Computed values

HSE06 hybrid DFT gives a 2D sheet of SnO (tin monoxide) (remark: doubtful: this k-mesh is coarse for a metal) an electron affinity of 2.11 eV.
PET-OMAD-S (machine-learned potential) gives tetragonal AsIn₂P (No. 115) (-1% equibiaxial strain in (001)) an energy relative to the unstrained cell of 1.300 meV/atom and a mean in-plane stress, positive in tension of -0.786 GPa.
MACE-MPA-0 (machine-learned potential) gives In2GaSb3 (Cm) an elastic Debye temperature of 197.0 K.
DFT-LDA predicts that tetragonal Cu₂FeSnSe₄ (CFTSe) (No. 121) (+1% equibiaxial strain in (001)) has a density of states within about 0.4 eV of the Fermi level of 0.448 states/eV per atom and a largest spin moment on one atom of 2.883 μB.
PBEsol+D3(BJ) predicts that Al4SbAs3 (P-43m) (-1.5% uniaxial strain along [001]) has a volume of 23.7 Å³ per atom.
DFT (PBEsol) gives orthorhombic OsSe₂ (osmium diselenide) (No. 58) (in the unit cell of FeSe₂) a hole mass (harmonic mean over directions) of 0.479 m_e.
PBE+D3(BJ) predicts that trigonal Mo₂S₃Se (No. 156) (uniaxial strain ε = +1.5% along [1-100]) (remark: without LO-TO splitting) has a top optical phonon of 458 cm⁻¹.
DFT (PBE) predicts that hcp cobalt (uniaxial strain ε = +1% along [0001]) has a computed band gap of 0.00 eV. In experiments on unstrained Co (P63/mmc), the band gap is 0 eV (a metal, no gap).
DFT (PBEsol) gives Ag2TaNbO6 (R-3) (-1% uniaxial strain along [0001]) a hole mass (harmonic mean over directions) of 1.798 m_e, an energy relative to the unstrained cell of 0.617 meV/atom and a uniaxial stress, positive in tension of -1.499 GPa.
DFT (PBEsol) gives monoclinic Ge₂S₂SeSn₂Te (No. 6) (Pm-ordered, unlike-pair fraction 67%) a lattice constant a of 4.525 Å, a lattice constant b of 3.950 Å, a lattice constant c of 10.88 Å, a density of 5.579 g/cm³ and a mean distance to the nearest neighbour of 2.577 Å.
HSE06@PBE gives monoclinic GeS₆SiSn (No. 9) a computed band gap of 2.80 eV.
DFT-LDA gives cubic Ag₂AuSn (No. 225) a volume of 17.9 Å³ per atom.
DFT (PBEsol) predicts that orthorhombic CMo₂NTi₂ (No. 44) (-1.6% equibiaxial strain in (100)) has a longest distance from N to its first shell of neighbours of 2.109 Å and a strain normal to the (100) plane of 0.947 %.
EAM (force field) predicts that tetragonal Co₄Fe₇Ni₃ (No. 123) has a volume of 11.4 Å³ per atom.
LAK predicts that CoNi2Si6 (Immm) has a density of states within about 0.2 eV of the Fermi level of 0.124 states/eV per atom.
rev-vdW-DF2 gives AuFeOS (R3m) (+1.2% biaxial strain in the (0001) plane) a volume of 14.9 Å³ per atom.